K2PtSeS in Pmmn, 2 + 2 superlattice / DFT-LDA / average bond length from Se to its 2 closest atoms 2.445 Å